EAM (force field) gives the (0001) surface plane of hexagonal close-packed ruthenium (12.9 Å film) a surface energy per unit area of 3.0 J/m².
DFT (LDA) gives a neutral Pb vacancy in PbF4 (I4/mmm) (25-atom cell) a computed largest eigenvalue gap in the neighborhood of the Fermi level of 0.572 eV and a computed E_LUMO − E_HOMO of 0.572 eV.